Formula & Functional & Remark & Result \\
\hline
O vacancy holding two H in amorphous In-Ga-Zn oxide (In:Ga:Zn = 3:1:1) & hybrid DFT (HSE06) & a learned potential made the glass; not checked against measurements; a larger cell would probably lower r2SCAN's barrier at most sites & standard deviation among sites of the lowest energy barrier for two metal-bonded hydrogen atoms to combine into H₂ in a single hop (charge 0) 0.22 eV \\
an O vacancy holding one H in amorphous In-Ga-Zn oxide (In:Ga:Zn = 4:2:3) & DFT (r2SCAN) & a learned potential made the glass; not checked against measurements; in r2SCAN it would probably ionise first at some sites & inter-site standard deviation of the lowest single-step barrier, metal-bound H to hydroxyl, charge +1 0.22 eV; site-to-site standard deviation of the lowest H hopping barrier, metal-to-metal hops, q = +1 0.55 eV \\
O vacancy binding two H atoms in amorphous Ga-Zn-O (Ga:Zn = 5:1) & HSE06 (relaxed in HSE06) & a learned potential made the glass; not checked against measurements & site-to-site standard deviation of the lowest H hopping barrier, metal-to-metal hops, q = 0 0.28 eV; standard deviation across sites of the minimum single-step activation energy for 2 M–H → M–H + OH (M = metal, q = 0) 0.29 eV; standard deviation among sites of the lowest energy barrier for two metal-bonded hydrogen atoms to combine into H₂ in a single hop (charge 0) 0.29 eV \\
vacant O site in low-density amorphous InGaZnO₄ (mass density 5.24 g/cm³) & DD-PBE0 & a learned potential made the glass; not checked against measurements; in r2SCAN it would probably ionise first at most sites; a larger cell would probably lower r2SCAN's barrier at most sites & SD over sites of the lowest one-hop vacancy diffusion barrier, charge state 0 0.67 eV \\